Computed values

| crystal | symmetry | case | method | remark | result |
|---|---|---|---|---|---|
| Cd1 Cu2 Se2 Si1 Te2 | Fmm2, #42 | - | r2SCAN+rVV10 | with most of the surface rearranged | Wulff shape elongation 1.01 |
| CsCd(NO2)3 | R3 | - | r2SCAN+rVV10 | - | net magnetization 0.00 Bohr magnetons per atom |
| Cu4 Fe1 Se4(103) surface | I-42m, #121 | - | DFT (r2SCAN) | - | electron work function 5.46 eV |
| Ge1 Ta3 Te6 | Pnma, #62 | - | r2SCAN+rVV10 | - | net magnetization 0.00 Bohr magnetons per atom |
| Al1 Hf1 Zn1(211) surface | Imma, #74 | - | DFT (r2SCAN) | - | specific surface energy 1.91 J m⁻² |
| ZnSnN2 | Pmc21 | - | DFT (r2SCAN) | - | ε_∞ (r2SCAN) 7.68 |
| K2 Li2 Sn1 Te4 | Fmm2, #42 | - | r2SCAN+rVV10 | - | atomic volume 31.2 Å³ per atom |
| As3 S6 Tb1 | P21/m, #11 | H_i | r2SCAN+rVV10, against HSE06's band edges | 4f levels left out | ionization energy of the deepest defect level, measured from the nearer band edge 0.57 eV; donor level below the CBM 0.57 eV; acceptor ionisation energy (E_A − E_V) 0.76 eV |
| Cu1 Hf4 Ru1 | F-43m, #216 | - | DFT (r2SCAN) | - | density 12.82 g cm⁻³; decomposition energy ΔE_d (compound minus competing phases) 78 meV per atom; cohesive energy of the solid 6.23 eV/atom; density of states at the Fermi level 0.91 per eV per atom |
| H1 Ni8 Pr4 | Pmm2, #25 | ISPIN = 1 | DFT (r2SCAN) | - | formation enthalpy -0.21 eV/atom |
| Ti3W2O12 | Pbcn | interstitial Ag | the study of a defect (r2SCAN, against HSE06's band edges) | - | E_f(defect) at E_F = (E_V + E_C)/2 for the most favorable chemical potentials -0.35 eV; E_f(Ag_i) at E_F = E_VBM + E_g/2 with μ_Ag at its elemental value -0.35 eV |
| Cr1 Si1(100) surface | P213, #198 | - | the study of adsorption in BEEF-vdW (on RPBE's structures) | - | σ_BEEF-vdW(ΔE_ads(H)) 0.09 eV; BEEF-vdW uncertainty in the adsorption energy of CO 0.21 eV; standard deviation of E_ads(H) − E_ads(CO) over the BEEF-vdW ensemble 0.19 eV |
| N1 Y1 Zr3 | Pm-3m, #221 | - | DFT (r2SCAN) | - | bulk modulus K 114 GPa |
| Cl6 Nb1 O4 Pr3 | P63/m, #176 | - | r2SCAN+rVV10 | - | density 4.72 g cm⁻³; decomposition energy ΔE_d (compound minus competing phases) 5 meV per atom |
| Ba1 P2 Sr1 Zn1 | Cmc21, #36 | - | r2SCAN+rVV10 | - | atomic volume 26.5 Å³ per atom |
| Se3 Tb4 Tl1 | I4/mmm, #139 | - | r2SCAN+rVV10 | 4f moments left out | net magnetization 0.00 Bohr magnetons per atom |